{"compound": "Mg2CdS3", "space_group": "#43", "system": "magnesium vacancy, site 8a at 0 0 0", "method": "r2SCAN with HSE06 band edges", "remark": "further charges may be stable", "no. of unpaired e⁻ (charge +4)": 0.00, "no. of unpaired e⁻ (charge +2)": 0.00, "no. of unpaired e⁻ (charge -1)": 1, "no. of unpaired e⁻ (charge -2)": 0.00}
{"compound": "YScO3", "space_group": "#185", "system": "zirconium dopant on an yttrium site, site 2a at 0 0 0", "method": "r2SCAN with HSE06 band edges", "remark": "further charges may be stable", "no. of unpaired e⁻ (charge +1)": 0.00, "no. of unpaired e⁻ (charge 0)": 1}
{"compound": "Sr2TiO(PO4)2", "space_group": "#9", "system": "strontium-on-titanium antisite defect", "method": "r2SCAN with HSE06 band edges", "no. of unpaired e⁻ (charge +3)": 1, "no. of unpaired e⁻ (charge +2)": 0.00, "no. of unpaired e⁻ (charge 0)": 0.00, "no. of unpaired e⁻ (charge -1)": 1, "no. of unpaired e⁻ (charge -2)": 0.00}
{"compound": "ZnAs2", "space_group": "#96", "system": "selenium dopant on an arsenic site, site 8b at 0.0 0.98 0.87", "method": "r2SCAN with HSE06 band edges", "no. of unpaired e⁻ (charge +1)": 0.00, "no. of unpaired e⁻ (charge 0)": 1, "no. of unpaired e⁻ (charge -1)": 0.00}